First-principles data

Compound  Functional  Remark  Result
BaH<sub>2</sub>(100) (Pnma) with a CuS(0001) (P6<sub>3</sub>/mmc) overlayer  r2SCAN+rVV10 with HSE06 band edges  this method failed a lab check: a barrier's change between two metals on one substrate  n-type Schottky barrier 2.71 eV; p-type Schottky barrier 1.09 eV
1L Bi<sub>2</sub>Se<sub>3</sub> on a HfN(100) electrode  r2SCAN+rVV10 with HSE06 band edges  the sheet didn't stay whole; this method failed a lab check: a barrier's change between two contacts, against spectra  n-type Schottky barrier -1.007 eV
GeSb<sub>2</sub>Te<sub>4</sub>(0001) (R-3m) with a NbAs<sub>2</sub>(20-1) (C2/m) overlayer  r2SCAN+rVV10 with HSE06 band edges  this method failed a lab check: a barrier's change between two metals on one substrate  n-type Schottky barrier 0.08 eV; p-type Schottky barrier 0.04 eV
Pb<sub>2</sub>ZrTiO<sub>6</sub>(110) (I4mm) [perovskite (100)] with a ZrH<sub>2</sub>(101) (I4/mmm) overlayer  r2SCAN+rVV10 with HSE06 band edges  this method failed a lab check: a barrier's change between two metals on one substrate  n-type Schottky barrier 0.01 eV; p-type Schottky barrier 3.10 eV